formula & system & functional & remark & initial-state O 1s core-level binding energy shift relative to the O average in the defect-free film [eV] & initial-state ΔBE(O 1s) vs. the same atom without the defect [eV] \\
\hline
low-density a-InGaZnO$_4$ model with ρ = 5.24 g·cm⁻³ & O atom (bonded to 2 Ga and 2 Zn; 3.66 Å from the defect) at an O vacancy holding two H (charge +2; as one H on metal and a hydroxyl; the missing O was bonded to 2 In and 2 Zn; nearest metals In at 2.0 Å, In at 2.2 Å, Zn at 2.2 Å, Zn at 2.3 Å and Ga at 3.4 Å) & r²SCAN & not checked against measurements; a learned potential made the glass; without the cell's charged background, about 0.2 eV higher per unit of positive charge; with the core hole its sign may differ & 0.90 & 0.20 \\